According to r2SCAN + SOC, indium gallium zinc oxide (ZnInGaO$_4$) [No. 63] has a valence spin splitting of 0.00 meV, a valence spin splitting coefficient α of 0.00 eV Å, a conduction spin splitting of 0.00 meV and a conduction spin splitting coefficient α of 0.00 eV Å.